Computed values

Mg2ZnSTe2 [P3m1]; PBE; calculated smallest direct gap 0.582 eV
Lu1 O4 Ta1 [P4̄m2, no. 115]; LDA; calculated smallest direct gap 2.992 eV